When anti-CdI2-type Ti2O (+4.5% [11-20]/[1-100] shear strain) is calculated with r2SCAN, the lowest Γ-point phonon frequency excluding acoustic modes (imaginary reported as negative) is 159.2 cm⁻¹.
When V2Au (space group C2/m) (-0.8% uniaxial strain along [001]) is calculated with PBEsol, the lowest Γ-point phonon frequency excluding acoustic modes (imaginary reported as negative) is 99.07 cm⁻¹.
We ran SevenNet-0 (machine-learned potential) on AlNa2H5 (space group P4/mmm) and found that its lowest Γ-point phonon frequency excluding acoustic modes (imaginary reported as negative) is -291.7 cm⁻¹.
When Ge6SiO8 (space group F-43m) is calculated with r2SCAN, the lowest Γ-point phonon frequency excluding acoustic modes (imaginary reported as negative) is -157.1 cm⁻¹.
We ran PBEsol on HgLiAgSiS4 (space group I-4) (using the AgLiHgSiSe4 cell parameters) and found that its lowest Γ-point phonon frequency excluding acoustic modes (imaginary reported as negative) is 36.79 cm⁻¹.
We ran PBEsol on Sb2Ge2O7 (space group C2/m) (at 12 GPa) and found that its lowest Γ-point phonon frequency excluding acoustic modes (imaginary reported as negative) is -90.48 cm⁻¹.
When InHg2CuTe4 (space group Cm) is calculated with N12, the lowest Γ-point phonon frequency excluding acoustic modes (imaginary reported as negative) is 22.82 cm⁻¹.
We ran PBEsol on AgScY2 (space group P4mm) and found that its lowest Γ-point phonon frequency excluding acoustic modes (imaginary reported as negative) is 86.80 cm⁻¹, its phonon-limited basal-plane resistivity at room temperature is 54.61 μΩ·cm, its e-ph resistivity at room temperature (I ∥ c) is 130.6 μΩ·cm, its λ is 0.625 and its electron mean free path at room temperature is 2.141 nm.
We ran r2SCAN on In2Pt (space group Fm-3m) (uniaxial [110] strain of +2.25%) and found that its lowest Γ-point phonon frequency excluding acoustic modes (imaginary reported as negative) is 129.3 cm⁻¹.
When Lu2Si2O7 (space group C2/m) (-3% biaxial strain in the (100) plane) is calculated with PBEsol, the lowest Γ-point phonon frequency excluding acoustic modes (imaginary reported as negative) is 85.82 cm⁻¹, the mean high-frequency relative permittivity is 3.375 and the long-wavelength index of refraction (isotropic average) is 1.837. Experimentally, Lu2Si2O7 (C2/m) has a refractive index of 1.74 (Ce-doped).
When Al4CdSb4Te (space group R3m) is calculated with r2SCAN, the lowest Γ-point phonon frequency excluding acoustic modes (imaginary reported as negative) is 29.80 cm⁻¹.
We ran MACE-MPA-0 (machine-learned potential) on HgTe (space group P3221) (+1.2% shear strain between [11-20] and [0001]) and found that its lowest Γ-point phonon frequency excluding acoustic modes (imaginary reported as negative) is 23.48 cm⁻¹.
We ran HSE06 on Ti2Rh (space group I4/mmm) (-1% uniaxial strain along [001]) and found that its lowest Γ-point phonon frequency excluding acoustic modes (imaginary reported as negative) is 179.3 cm⁻¹.
When Sc4NbTe4 (space group C2/m) (on the lattice of Sc4SbTe4) is calculated with r2SCAN, the lowest Γ-point phonon frequency excluding acoustic modes (imaginary reported as negative) is 41.80 cm⁻¹.
When PtAuBi3 (space group P21/m) is calculated with PBEsol, the lowest Γ-point phonon frequency excluding acoustic modes (imaginary reported as negative) is 31.15 cm⁻¹.
When VO2 (space group P63/mmc) is calculated with r2SCAN+D3(BJ), the lowest Γ-point phonon frequency excluding acoustic modes (imaginary reported as negative) is 35.19 cm⁻¹.